Calculations on the solute Ru on the (100) surface of Cu in Fm-3m (unreconstructed, with the step along [011], on the vicinal (9 -1 1) surface with terraces 11.4 Å wide, one Ru per 7.6 Å of step, with Ru attached to the step as an adatom) with GGA-PBEsol (remark: converged only to about 0.04 eV) yield a change in the work function from the clean surface's of -0.09 eV. With HSE06 (partly with r²SCAN force constants) + T-matrix and Boltzmann transport, we obtain for Sb on Si's site in β-Si3N4 in P63/m (charge -1, Sb relaxed off the site, like an interstitial beside a vacancy, no free-carrier scattering, averaged over directions) (remark: the same calculation in r2SCAN missed its lab check on dopants that give free carriers; the defect's scattering is probably a little low; this method makes the pure crystal's conductivity far too high) a lattice thermal conductivity at 300 K (1e17 defects/cm³) of 203 W/(m K), a lattice thermal conductivity at 300 K (1e18 defects/cm³) of 194 W/(m K), a lattice thermal conductivity at 300 K (1e19 defects/cm³) of 149 W/(m K) and a lattice thermal conductivity at 300 K (1e20 defects/cm³) of 64.0 W/(m K). Calculations on the reaction CoCp2* → Co(Cp)* + (Cp)* on Al/Co-terminated CoAl(110) with harmonic transition-state theory on RPBE//rev-vdW-DF2 (remark: may include the slab's own magnetism; the saddle has no imaginary mode on a rigid slab; DFT didn't follow the whole path) yield a log10 of the backward rate constant in s⁻¹ (300 °C, per site at unit coverages) of -6.6. Calculations on one Pb atom on free-standing monolayer h-BN with a six-atom hole (one ring) whose 6 rim atoms each carry one H (relaxed adsorption geometry) with r²SCAN+rVV10 yield a Bader charge of Pb of 0.03 e, a Hirshfeld moment of Pb of 1.67 μB, a net spin moment of 2 μB and a shortest Pb-N distance of 2.67 Å. With r²SCAN+rVV10, we obtain for a surface O atom (bonded to 3 Al, and to Al of the adsorbate; level with the adsorbate-free surface's top heavy atom; one of 3 alike) beside reacted AlEt3 (split into C2H5Al (on O) and 2 × C2H5 (on Al)) on bare α-Al2O3(0001) (coverage 0.73 per nm²) (remark: other products may be lower) a shortest bond length O-Al of 1.89 Å, a longest bond length O-Al of 2.08 Å and a bond length O-Al (to the adsorbate) of 1.86 Å. Calculations on wurtzite GaN with Be on 16.7% of the cation sites and Si on 16.7% of the cation sites (stress-free, one quasi-random Ga32Be8Si8N48 cell) with HSE (remark: not checked against measurements) yield an electromechanical coupling kt² of 1.0 %. With HSE, we obtain for B_i in indium nitride (InN) a distance from the B atom to its nearest neighbour, N (charge +3) of 1.51 Å. Calculations on an O atom (bonded to 2 In and 2 Ga; 3.82 Å from the defect) at an O vacancy (charge +2; the missing O was bonded to 3 In and 1 Ga; nearest metals Ga at 2.0 Å, In at 2.3 Å, In at 2.5 Å, In at 2.7 Å and In at 3.3 Å) in amorphous indium-gallium oxide (1:1 In:Ga) with HSE06 on r²SCAN geometries (remark: such values missed their lab check; a learned potential made the glass) yield a quadrupole coupling C_Q of ¹⁷O of 1.66 MHz.